Computed values

monoclinic hafnium oxide [P21/c, #14], S_O-H_i pair, on the O site with 3 Hf neighbours at a mean 2.08 Å, net spin 1 μB at charge 0 and 0 μB at charge -1
functional: DD-r2SCAN
remark: one charge is never the lowest (negative U); the host also self-traps holes; from an extrapolated curve; such barriers missed their lab check, and real ones can be far lower
Eb,p (classical, CC diagram, q = -1 before capture): 0.68 eV

4H-silicon carbide [P63mc, #186], O_C-V_C pair, on the hexagonal site of C and the quasi-cubic site of C, net spin 1 μB at charge +3 and 0 μB at charge +2
functional: DD-r2SCAN
remark: one charge is never the lowest (negative U); the pair isn't bound at some charges; such barriers missed their lab check, and real ones can be far lower
Eb,p (classical, CC diagram, q = +2 before capture): 0.01 eV
nonradiative hole capture barrier in the Marcus approximation, charge state +2 before capture: 0.01 eV

wurtzite gallium nitride, B_Ga-V_N pair, net spin 0 μB at charge +3 and 1 μB at charge +2
functional: HSE
remark: one charge is never the lowest (negative U); from an extrapolated curve; such barriers missed their lab check, and real ones can be far lower
classical barrier to electron trapping by the defect in charge state +3, from configuration-coordinate curves: 0.47 eV

beta-gallium oxide, Ca_Ga-V_O pair, on the Ga site with 6 O neighbours at a mean 2.00 Å and the O site with 3 Ga neighbours at a mean 1.87 Å, net spin 1 μB at charge 0 and 0 μB at charge -1, in a metastable form at charge 0
functional: HSE
remark: one charge is never the lowest (negative U); such barriers missed their lab check, and real ones can be far lower
classical barrier to electron trapping by the defect in charge state 0, from configuration-coordinate curves: 0.04 eV
ΔEb for e⁻ capture (Marcus), initial charge state 0: 0.06 eV

monoclinic IGZO [P2/m, #10], Al_Ga-Li_Zn pair, with its cations ordered, net spin 2 μB at charge +1 and 1 μB at charge 0
functional: HSE
remark: the pair isn't bound at some charges; the carrier changes its orbital on the way; such barriers missed their lab check, and real ones can be far lower
Eb,p (classical, CC diagram, q = 0 before capture): 0.11 eV

w-aluminum nitride, point defect Os_Al, net spin 3 μB at charge -2 and 2 μB at charge -3
functional: HISS
remark: such barriers missed their lab check, and real ones can be far lower
classical barrier to electron trapping by the defect in charge state -2, from configuration-coordinate curves: 0.04 eV
ΔEb for e⁻ capture (Marcus), initial charge state -2: 0.04 eV

diamond cubic silicon, C_Si-Cl_i pair, net spin 1 μB at charge 0 and 0 μB at charge -1, in a metastable form at charge 0
functional: DD-r2SCAN
remark: it has rearranged away from the named sites; such barriers missed their lab check, and real ones can be far lower
classical barrier to electron trapping by the defect in charge state 0, from configuration-coordinate curves: 0.01 eV
ΔEb for e⁻ capture (Marcus), initial charge state 0: 0.01 eV
nonradiative hole capture barrier in the Marcus approximation, charge state -1 before capture: 0.71 eV

low quartz (silica), P_Si-V_Si pair, net spin 2 μB at charge +1 and 1 μB at charge 0
functional: HISS
remark: one vibration describes it poorly; from an extrapolated curve; such barriers missed their lab check, and real ones can be far lower
Eb,p (classical, CC diagram, q = 0 before capture): 0.10 eV

wurtzite zinc oxide, point defect Re_Zn, net spin 1 μB at charge +4 and 2 μB at charge +3
functional: DD-r2SCAN
remark: an unsure charge correction; the carrier changes its orbital on the way; from an extrapolated curve; such barriers missed their lab check, and real ones can be far lower
classical barrier to electron trapping by the defect in charge state +4, from configuration-coordinate curves: 0.85 eV

bixbyite In2O3 [Ia-3], N on O's site next to interstitial H, net spin 1 μB at charge +1 and 0 μB at charge 0, in a metastable form at charge +1
functional: HSE
remark: one charge is never the lowest (negative U); such barriers missed their lab check, and real ones can be far lower
classical barrier to electron trapping by the defect in charge state +1, from configuration-coordinate curves: 0.14 eV
ΔEb for e⁻ capture (Marcus), initial charge state +1: 0.26 eV

alpha-alumina, point defect Hg_Al, net spin 1 μB at charge +2 and 2 μB at charge +1
functional: HSE
remark: such barriers missed their lab check, and real ones can be far lower
Eb,p (classical, CC diagram, q = +1 before capture): 0.10 eV
nonradiative hole capture barrier in the Marcus approximation, charge state +1 before capture: 0.11 eV

HZO [Pc, #7], point defect N_O, on the O site with 2 Hf + 1 Zr neighbours at a mean 2.11 Å, net spin 1 μB at charge +2 and 0 μB at charge +1, in a metastable form at charge +2
functional: r²SCAN
remark: such barriers missed their lab check, and real ones can be far lower
classical barrier to electron trapping by the defect in charge state +2, from configuration-coordinate curves: 1.31 eV
ΔEb for e⁻ capture (Marcus), initial charge state +2: 1.15 eV

anatase titanium dioxide [I41/amd, #141], point defect N_O, net spin 1 μB at charge +4 and 2 μB at charge +3, in a metastable form at charge +4
functional: HSE
remark: it has rearranged away from the named sites; one charge is never the lowest (negative U); the carrier changes its orbital on the way; one vibration describes it poorly; the host also self-traps holes; from an extrapolated curve; such barriers missed their lab check, and real ones can be far lower
Eb,p (classical, CC diagram, q = +3 before capture): 0.00 eV
nonradiative hole capture barrier in the Marcus approximation, charge state +3 before capture: 0.05 eV

orthorhombic disilicon dinitride oxide [Cmc21, #36], point defect F_O, net spin 0 μB at charge +1 and 1 μB at charge 0
functional: HSE
remark: one charge is never the lowest (negative U); one vibration describes it poorly; such barriers missed their lab check, and real ones can be far lower
Eb,p (classical, CC diagram, q = 0 before capture): 1.01 eV

beta-silicon nitride, point defect Ta_i, net spin 0 μB at charge -1 and 1 μB at charge -2, in a metastable form at charge -1
functional: HISS
remark: one charge is never the lowest (negative U); a lower electronic state was found; the same atoms are lower as another defect; such barriers missed their lab check, and real ones can be far lower
classical barrier to electron trapping by the defect in charge state -1, from configuration-coordinate curves: 0.93 eV
ΔEb for e⁻ capture (Marcus), initial charge state -1: 0.83 eV

zinc-blende gallium arsenide, C_As-V_As pair, net spin 1 μB at charge -1 and 0 μB at charge -2
functional: HSE
remark: one charge is never the lowest (negative U); the pair isn't bound at some charges; one vibration describes it poorly; such barriers missed their lab check, and real ones can be far lower
classical barrier to electron trapping by the defect in charge state -1, from configuration-coordinate curves: 0.07 eV
ΔEb for e⁻ capture (Marcus), initial charge state -1: 0.05 eV
nonradiative hole capture barrier in the Marcus approximation, charge state -2 before capture: 0.15 eV

rutile tin dioxide [P42/mnm, #136], point defect Tc_Sn, net spin 2 μB at charge +1 and 3 μB at charge 0
functional: DD-r2SCAN
remark: such barriers missed their lab check, and real ones can be far lower
classical barrier to electron trapping by the defect in charge state +1, from configuration-coordinate curves: 0.41 eV
ΔEb for e⁻ capture (Marcus), initial charge state +1: 0.47 eV
nonradiative hole capture barrier in the Marcus approximation, charge state 0 before capture: 0.21 eV

monoclinic zirconia [P21/c, #14], point defect Sb_Zr, net spin 1 μB at charge 0 and 0 μB at charge -1
functional: r²SCAN
remark: one charge is never the lowest (negative U); such barriers missed their lab check, and real ones can be far lower
classical barrier to electron trapping by the defect in charge state 0, from configuration-coordinate curves: 0.24 eV
ΔEb for e⁻ capture (Marcus), initial charge state 0: 0.21 eV